Computed values

## wurtzite GaN with Gd on 16.7% of the cation sites, (0001) film at -3% biaxial strain, one quasi-random Ga40Gd8N48 cell
r2SCAN+rVV10 results
density: 6.868 g/cc
effective frequency of polar phonons polarised perpendicular to c: 530 cm^-1
effective polar phonon frequency for E ∥ c: 500 cm^-1

## non-crystalline In–Ga–Zn oxide with [In]:[Ga]:[Zn] = 10:1:1, In atom (neighbours O at 2.14, 2.19, 2.19, 2.21 and 2.28 Å; H at 1.82 Å; nearest metal Ga at 3.12 Å; 1.82 Å from the defect) at interstitial H (charge -1; as H on metal; nearest metals In at 1.8 Å, In at 2.1 Å, In at 2.9 Å, In at 2.9 Å and In at 3.2 Å)
HSE06 ΔSCF on r2SCAN geometries results
remark: not checked against measurements; a learned potential made the glass; usually not the lowest form at this charge; without the cell's charged background, about 0.2 eV higher per unit of positive charge
ΔBE(In 3d) relative to the In mean in the defect-free film: -0.19 eV

## amorphous Al2O3 capped with amorphous HfO2, Hf atom (bonded to 7 O at 2.02 to 2.60 Å; 4.9 Å into the amorphous HfO2 from the interface) in a stack
PBEsol ΔSCF on HSE06 geometries results
remark: atoms' shifts narrowly missed their lab check; one small model of the interface; the frozen core made Hf's shifts 21% too large in test molecules
ΔBE(Hf 4f) vs. the amorphous HfO2 interior mean: -0.18 eV
initial-state shift ΔEB of the Hf 4f level relative to its mean in the interior of the amorphous HfO2: -0.20 eV
electronic relaxation contribution to the Hf 4f BE shift from the average over interior hafnium atoms of the amorphous HfO2: 0.02 eV

## the gas-phase dissociation Sr(OH) → Sr + OH
PBE0-D3(BJ)//ωB97X-D3(BJ) results
remark: not checked against measurements
bond strength (BDE, 0 K): 4.07 eV

## benzaldehyde adsorbed on β-Si3N4(0001) with 6.0 F and 6.0 NH per nm², coverage 0.67 per nm², intact
r2SCAN+rVV10 results
net charge of the adsorbed species by Bader partitioning: 0.04 e
vacuum level shift ΔE_vac due to adsorption: -0.80 eV

## amorphous Al2O3 with 7.2 OH per nm², WF6 adsorbed on a full inhibitor layer of bis(dimethylamino)dimethylsilane (bound by SiMe2(NMe2)2 + H* → SiC4H12N* + C2H7N; 1.8 per nm²), 1.11 nm² cell
optB88-vdW//r2SCAN+rVV10 results
remark: not checked against measurements; one patch of a glass that a learned potential made; the slab has a lower form
adsorption energy of the intact molecule, negative when bound: -0.49 eV

## an isolated pair of neutral S and Cr atoms, lowest electronic state found, head-on collision, by centre-of-mass energy
scalar-relativistic CCSD(T) results
remark: not checked against measurements
apsis of the collision at 1000 eV: 0.4632 Å
apsis of the collision at 3000 eV: 0.305 Å

## Mo3B2 in No. 127
r2SCAN + Boltzmann transport results
remark: this method missed its lab check
a-axis phonon-limited resistivity at 295 K: 18.9 micro-ohm cm
phonon-limited electrical resistivity along c at 295 K: 27.6 micro-ohm cm
directionally averaged electron-phonon resistivity at 295 K: 21.1 micro-ohm cm

## intermediate of the gas-phase ligand exchange Ir(acac)(CO)2 + BCl3 → IrCl(CO)2 + BCl2OC(CH3)(CHC(CH3)(O)), singlet, with both the old and the new bonds; acac: acetylacetonate
PW6B95-D3(BJ)//ωB97X-D3(BJ) results
remark: not checked against measurements
298 K enthalpy referenced to the isolated reactants: -13.7 kJ/mol

## *Si3H8 + *Cl → *SiH3SiH2SiH2 + *HCl on the mixed Co/Si-terminated CoSi(100) surface
harmonic transition-state theory on RPBE//rev-vdW-DF2 results
remark: an adsorbate has partly split
200 °C forward rate constant per site at unit coverages, log10(k/s⁻¹): 1.1
300 °C forward rate constant per site at unit coverages, log10(k/s⁻¹): 3.2
400 °C forward rate constant per site at unit coverages, log10(k/s⁻¹): 4.7
log10 of the reverse reaction rate per site in s⁻¹ at unit coverages and 300 °C: 8.3

## non-crystalline In–Ga–Zn oxide with [In]:[Ga]:[Zn] = 1:3:2, O atom (bonded to 2 Ga and 1 Zn; to 1 In, 2 Ga and 1 Zn without the defect; 3.10 Å from the defect) at interstitial H (charge -1; as a hydroxyl; nearest metals Ga at 2.4 Å, Zn at 2.5 Å, In at 3.1 Å, Ga at 3.4 Å and Zn at 3.7 Å)
r2SCAN meta-GGA results
remark: such values missed their lab check; a learned potential made the glass; it may ionize in a larger cell; metals trap two of the electrons, and in HSE06 such forms are almost never as stable as charge +1
C_Q (e²qQ/h) of ¹⁷O: -5.55 MHz
electric-field-gradient (EFG) asymmetry η: 0.58

## gas-phase reaction Ru2Cl4(CO)6 → Ru2Cl4(CO)5 + CO
a collision-limit estimate on PBE0-D3(BJ) with Lindemann falloff results
remark: not checked against measurements
lg(k_upper / s⁻¹) at 300 °C, 100 Pa of N2: 6.8

## near-interface N dangling bond back-bonded to three Al atoms in Al2O3/Al0.25Ga0.75N(0001), 1.3 Å into the Al0.25Ga0.75N from interface 2, the N face, (000-1), of Al0.25Ga0.75N against Al2O3
HISS results
remark: one site in one model; the same calculation in HSE06 failed its lab check on Si and SiC
(+1/0) charge transition level above the VBM of Al0.25Ga0.75N: 1.19 eV
(0/-1) charge transition level above the VBM of Al0.25Ga0.75N: 1.97 eV

## non-crystalline In–Ga–Zn oxide with [In]:[Ga]:[Zn] = 1:4:1, Ga atom (neighbours O at 1.89, 1.94, 1.94 and 2.20 Å; H at 1.57 Å; nearest metal Ga at 2.86 Å; 1.57 Å from the defect) at an O vacancy holding two H (charge 0; as two H on metals; the missing O was bonded to 1 In and 2 Ga; nearest metals Ga at 2.1 Å, Ga at 2.4 Å, In at 2.5 Å, Ga at 2.9 Å and Ga at 3.3 Å)
r2SCAN meta-GGA results
remark: not checked against measurements; a learned potential made the glass; with the core hole its sign may differ
ΔEB(Ga 1s, initial state) with respect to the pristine-film Ga average: 0.04 eV
Ga 1s binding energy shift in the initial-state approximation, relative to the same atom without the defect: -0.16 eV

## removal of one oxygen atom from an isolated AsOCl molecule to leave AsCl
B2GP-PLYP-D3(BJ)//ωB97X-D3(BJ) results
remark: not checked against measurements
bond strength (BDE, 0 K): 5.20 eV

## gaseous Ga(tBu)3, name: tris(tert-butyl)gallium
ωB97M-V//ωB97X-D3(BJ) results
C 2p contribution to the hole orbital after ionisation without geometry relaxation: 62 %
H 1s contribution to the hole orbital after ionisation without geometry relaxation: 17 %
Ga 4p contribution to the hole orbital after ionisation without geometry relaxation: 16 %
root-mean-square orbital radius r_rms of the electron removed by vertical ionization: 2.4 Å